According to PBEsol, InGaAlP3 (Imm2) (under biaxial strain of +1% in the (001) plane) has a lattice constant a of 3.986 Å, a lattice constant b of 3.993 Å, a lattice constant c of 16.65 Å, a density of 3.816 g/cm³, a mean distance to the nearest neighbour of 2.406 Å and a shortest distance from Ga to its first shell of neighbours of 2.382 Å.